Simulation summary

Compound	Space group	Method	Remark	Directionally averaged hole effective mass (harmonic mean) [m₀]
trigonal TiSiC$_2$	P3m1, #156	r2SCAN	-	0.668
rhombohedral InAlO$_3$	R3c, #161	PBE	doubtful	2.667